Computed values

| Formula | Case | Theory | Remark | Transition-state energy relative to the isolated neutral passivated site and gas-phase H2 [eV] |
|---|---|---|---|---|
| dangling bond on an Al atom bonded to three N, near Si3N4/polar-Al0.25Ga0.75N interfaces | 0.7 Å into the Al0.25Ga0.75N from interface 1, the metal face, (0001), of Al0.25Ga0.75N against Si3N4, total charge 0, reaction: Al-H + H′2 → Al-H′ + HH′ | r2SCAN | one path at one site in one model; more than one step, with one saddle converged; not checked against measurements | 1.74 |
| an N dangling bond (backed by two Si) near the interface of Si3N4 on the polar faces of GaN | 2.7 Å into the amorphous Si3N4 from interface 1, the Ga face, (0001), of GaN against Si3N4, total charge 0, reaction: N-H + H′2 → N-H′ + HH′ | HISS | one path at one site in one model; the bonds that change differ from those named; an end point may not be fully relaxed; more than one step, with one saddle converged; not checked against measurements | 2.33 |